Simulation summary

Task: estimate the rev-vdW-DF2 result for atomic hydrogen adsorbed on ruthenium (10-15) with hydrogen preadsorbed at 11.8 atoms/nm² (cell cross-section 1.69 nm^2).
Answer: d(H_ads–Ru_surf), shortest 1.72 Å